DFT results

- gold thallium telluride AuTlTe2 [#119], on the lattice of AgTlTe2: r²SCAN average band velocity magnitude at EF 7.226 10⁵ m/s